Simulation summary

When the substitutional Ti-P pair (both on Al sites) in Al (space group #225) (cell with 108 lattice sites, actual separation 4.18 Å, nominal site separation 3.99 Å, 4 mutual host neighbours) is calculated with r2SCAN, the shortest P-Al interatomic distance is 2.67 Å and the displacement of P from the ideal lattice site is 0.21 Å.

We ran r2SCAN on the bound P–vacancy pair, with the vacancy on the Ir site, in IrAl (space group #221) (8 Al and 6 Ir around the phosphorus atom) (remark: the real crystal is probably full of vacancies, unlike this ideal one) and found that its shortest P-Al interatomic distance is 2.60 Å, its shortest P-Ir interatomic distance is 3.01 Å and its off-center displacement of P from the vacancy at the nearest ideal Ir site is 0.00 Å.